Simulation summary

Compound, System, Functional, Remark, "Frequency ν of the softer of the two P vibrations perpendicular to the diffusion path, host held fixed [cm⁻¹]", "ν⊥(P) (higher of two modes perpendicular to the path, fixed host) [cm⁻¹]"
transition state for diffusion of P into the TiN(100) surface, "phosphorus at 1.4 atoms/nm², between the lowest-energy surface site and the lowest-energy site 2.15–4.3 Å deep", rev-vdW-DF2, the saddle leads to a state with a displaced host atom, 357, 621